Simulation summary

| compound | space group | case | method | remark | ⁴⁷Ti QCC [MHz] |
|---|---|---|---|---|---|
| rutile (O₂Ti) | - | Os substitutional on Ti (OsTi), charge +3, spin 1/2, about D2h symmetry, nucleus: Ti with 6 O at 1.85 to 2.07 Å, 3.07 Å from the atom with the most spin, mean of 2 alike | PBEsol on HSE06 geometries | not checked against measurements; the sign means little, as η is near 1 | 9.89 |
| 4H-CSi | - | P–Ti complex (PSi–TiSi), 4H polytype, charge 0, spin 1/2, on the quasi-cubic site of Si and the quasi-cubic site of Si, about C1 symmetry, nucleus: Ti with 4 C at 2.02 to 2.11 Å, part of the defect and with the most spin | DD-PBE0 on HSE06 geometries | not checked against measurements | 27.6 |
| antiferrodistortive O₃SrTi | - | Ru substitutional on Ti (RuTi), charge +2, spin 1, about C1 symmetry, nucleus: Ti with 6 O at 1.88 to 2.01 Å, 3.93 Å from the atom with the most spin | r2SCAN on HSE06 geometries | not checked against measurements; some of the distortion may be the host's own | 8.87 |
| diamond-cubic Ge | Fd3̄m | Ti interstitial (Tiᵢ), at the measured lattice, charge +1, spin 3/2, about Td symmetry, nucleus: Ti with 10 Ge at 2.57 to 2.88 Å, part of the defect and with the most spin | DFT-HSE06 | not checked against measurements | 0.00 |
| monoclinic HfO₂ | - | Ba–Ti complex (BaHf–TiHf), charge -1, spin 1/2, about C1 symmetry, nucleus: Ti with 6 O at 1.85 to 2.18 Å, part of the defect, 2.97 Å from the atom with the most spin | DD-PBE0 on HSE06 geometries | not checked against measurements; this charge is never the stable one | -28.0 |